Simulation summary

## amorphous In-Ga-Zn-O (In:Ga:Zn = 1:3:6), O atom (bonded to 4 Zn; 2.91 Å from the defect) at an O vacancy holding two H (charge 0; as two H on metals; the missing O was bonded to 1 Ga and 3 Zn; nearest metals Ga at 1.6 Å, Zn at 2.1 Å, Zn at 2.2 Å, Zn at 2.7 Å and Zn at 3.4 Å)
r2SCAN meta-GGA results
remark: such values missed their lab check; a learned potential made the glass
¹⁷O QCC (C_Q): -1.30 MHz
ηQ: 0.45

## reaction 4 Ti(CH3)Cl3(g) + NH3(g) → TiN(s) + 3 TiCl4(g) + CH3(g) + 3 CH4(g)
r²SCAN+rVV10//rev-vdW-DF2 results
remark: this method missed its lab check, putting depositions too far uphill
reaction energy (electronic): -3.24 eV
free energy change of the reaction at 200 °C, 1 bar of each gas: -3.95 eV
free energy change of the reaction at 300 °C, 1 bar of each gas: -4.08 eV
free energy change of the reaction at 400 °C, 1 bar of each gas: -4.20 eV

## diamond-cubic germanium, Al_{Ge}-Sb_{Ge} pair, most stable geometry for each charge state
DD-r²SCAN results
V_rel (q = 0): 13.6 Å3
slope of the defect formation energy versus biaxial strain in the (001) plane (tensile positive) for charge state 0: -82 meV/%
minimum ∂E_form/∂ε over orientations, uniaxial tension along [110] with lateral relaxation, charge state 0: -42 meV/%
strain sensitivity of the defect formation energy under [110] uniaxial tensile stress, signed maximum over orientations (q = 0): -38 meV/%

## amorphous gallium zinc oxide with an atomic Ga:Zn ratio of 1:2, Zn atom (bonded to 4 O; 2.42 Å from the defect) at interstitial H (charge +1; as a hydroxyl; nearest metals Ga at 2.4 Å, Zn at 2.4 Å, Zn at 2.5 Å, Zn at 2.9 Å and Zn at 3.0 Å)
r2SCAN meta-GGA results
remark: not checked against measurements; a learned potential made the glass; includes a lasting rearrangement of the glass; without the cell's charged background, about 0.2 eV higher per unit of positive charge; with the core hole its sign may differ
initial-state contribution to the Zn 1s binding energy shift from the average over Zn atoms in the defect-free film: -0.05 eV
initial-state ΔBE(Zn 1s) vs. the same atom without the defect: -0.18 eV

## fluorinated wurtzite ZnO(10-10), with 11.9 F per nm², Cl atom (in BCl2; bonded to B; one of 2 alike) of reacted BCl3 (split into BCl2 (on O) and Cl (on Zn)), coverage 0.75 per nm²
r²SCAN on r²SCAN+rVV10 geometries results
remark: the surface is metastable, as it has a lower form; other products may be lower
Bader atomic charge q(Cl) in the electronic ground state: -0.68 e
q_Bader(Cl) with the core hole (hole charge included): 0.05 e
screening electrons gained by the adsorbate with the core hole (Bader count, which overstates charge transfer): 0.19
spread of initial-state Cl 2p3/2 binding-energy shifts over like sites (maximum minus minimum): 0.13 eV

## clean (110) surface of In0.5Ga0.5As, O atom (bonded to 2 O) of intact adsorbed O3, θ = 0.69 nm⁻²
r²SCAN ΔSCF on r²SCAN+rVV10 geometries results
remark: not checked against measurements; the alloy is an ordered stand-in; at best metastable, as a reacted form is lower; less sure, as electrons probably drifted into a level that the hole pulls down
O 1s BE shift relative to gas-phase O3, O bonded to 2 O: -9.22 eV
ΔEFS, final-state contribution to the O 1s BE shift relative to O bonded to 2 O in gaseous O3: -4.12 eV

## a single Na adatom on monolayer 1T-HfS2
transition-state theory on HSE06//r²SCAN+rVV10 with r²SCAN+rVV10's prefactor results
remark: the same calculation in r2SCAN+rVV10 missed its lab check on barriers; the program warned about an electronic state; may depend on the cell and k-mesh; only a scale, as the barrier is under 3 kT
rate constant k_hop(250 °C) per path, easiest direction: 1.7e+11 s⁻¹
rate constant k_hop(400 °C) per path, easiest direction: 3.1e+11 s⁻¹

## surface-fluorinated monoclinic HfO2(001) bearing 7.6 bridging fluorine atoms per square nanometer, O atom (bonded to C) of intact adsorbed CO2, θ = 0.95 nm⁻²
r²SCAN on r²SCAN+rVV10 geometries results
remark: one of several forms of this termination; the surface is metastable, as it has a lower form; less sure, as electrons probably drifted into a level that the hole pulls down
q_Bader(O) with the core hole (hole charge included): -0.57 e
screening electrons gained by the adsorbate with the core hole (Bader count, which overstates charge transfer): 0.15

## bixbyite In2O3 (Ia-3), Mo on In's site next to a vacancy of In, on the In site with 6 O neighbours at a mean 2.19 Å and the In site with 6 O neighbours at a mean 2.19 Å, net spin 0 μB at charge +2 and 1 μB at charge +1, in a metastable form at charge +1
DD-r²SCAN results
remark: one charge is never the lowest (negative U)
generalized coordinate change ΔQ, charge states +2/+1: 2.69 amu^½ Å
max. atomic displacement, +2/+1: 0.31 Å

## clean (10-10) surface of AlN, surface N atom (bonded to 3 Al, and to Al of the adsorbate; level with the adsorbate-free surface's top heavy atom) beside intact adsorbed AlEt3, θ = 1.08 nm⁻²
r²SCAN ΔSCF on r²SCAN+rVV10 geometries results
remark: its lab check passed, but had no case like this; partly dissociated, with a bond stretched by over 18%; at best metastable, as a reacted form is lower
N 1s core ionization energy (relative to the vacuum level of the surface with no adsorbate, calibrated using one experimental peak): 401.13 eV
N 1s CLS relative to the substrate component: 0.02 eV
initial-state part of BE(N 1s) − BE(substrate N 1s): -0.10 eV
relaxation contribution to the N 1s chemical shift with respect to the substrate peak: 0.12 eV

## amorphous indium zinc oxide with an atomic In:Zn ratio of 1:1, O atom (neighbours Zn at 1.94 Å (which has 3 O), Zn at 2.01 Å (4 O), In at 2.11 Å (5 O), In at 2.19 Å (6 O); 2.62 Å from the defect) at an O vacancy with one H 2.7 Å away (charge 0; as H on metal; the missing O was bonded to 2 In and 1 Zn; the metals nearest to the vacant site are In at 1.7 Å, Zn at 2.1 Å, In at 2.2 Å, In at 3.1 Å and Zn at 3.7 Å)
r2SCAN meta-GGA results
remark: not checked against measurements; a learned potential made the glass; this form is never the stable one in HSE06
¹⁷O isotropic hyperfine coupling constant: -29.7 MHz
oxygen-17 principal hyperfine parameter A of smallest magnitude: -21.9 MHz
principal ¹⁷O hyperfine coupling constant of intermediate magnitude: -22.2 MHz
¹⁷O HFC tensor principal value of greatest magnitude: -44.8 MHz

## scission of surface-bound SiCl3CH3 into surface-bound CH3 and SiCl3 on the Co/Si termination of CoSi2(110)
rev-vdW-DF2 results
remark: this method missed its lab check; a lower path, on which other bonds change too, may exist
intrinsic activation energy of the surface step, from the adsorbed reactant: 1.63 eV
transition-state level on the energy profile, with the gas-phase reactant as zero: 1.15 eV